Computed values

Q: What does r2SCAN+rVV10 give for RbCuCl3 (space group C2/c)?
A: The phonon free energy at 50 K is 25 meV/atom, the phonon free energy at 100 K is 19 meV/atom, the phonon free energy at 200 K is -6 meV/atom, the phonon free energy at 298 K is -42 meV/atom, the phonon free energy at 600 K is -197 meV/atom and the phonon free energy at 1000 K is -461 meV/atom.

Task: estimate the r2SCAN+rVV10 result for rock salt CsCl (space group No. 225).
Answer: phonon free energy at 50 K 13 meV/atom, phonon free energy at 100 K 3 meV/atom, phonon free energy at 200 K -33 meV/atom, phonon free energy at 298 K -81 meV/atom, phonon free energy at 600 K -272 meV/atom and phonon free energy at 1000 K -586 meV/atom

Q: What does r2SCAN+U give for monoclinic Cr1 Mn1 O6 Sc2 (space group No. 14)?
A: The phonon free energy at 50 K is 71 meV/atom, the phonon free energy at 100 K is 71 meV/atom, the phonon free energy at 200 K is 64 meV/atom, the phonon free energy at 298 K is 51 meV/atom, the phonon free energy at 600 K is -24 meV/atom and the phonon free energy at 1000 K is -179 meV/atom.

Q: What does r2SCAN give for rhombohedral Ag2 O11 Ta4 (space group No. 167)?
A: The phonon free energy at 50 K is 62 meV/atom, the phonon free energy at 100 K is 59 meV/atom, the phonon free energy at 200 K is 46 meV/atom, the phonon free energy at 298 K is 25 meV/atom, the phonon free energy at 600 K is -75 meV/atom and the phonon free energy at 1000 K is -263 meV/atom.